Simulation summary

- gas-phase dissociative electron attachment e⁻ + HfH(NMe2)2 → Hf(NMe2)2⁻ + H: ωB97M-V//ωB97X-D3(BJ) (remark: not checked against measurements) thermodynamic threshold (T = 0 K) 3.03 eV
- the gas-phase dissociative electron attachment e⁻ + HfCl2(OH) → HfCl2⁻ + OH: PBE0-D3(BJ)//ωB97X-D3(BJ) (remark: not checked against measurements) thermodynamic threshold (T = 0 K) 4.37 eV